First-principles data

* MgNi2Al [Fm-3m]: HSE06 hybrid DFT (remark: doubtful: it includes the strain energy of another functional's geometry) heat of formation -0.44 eV atom⁻¹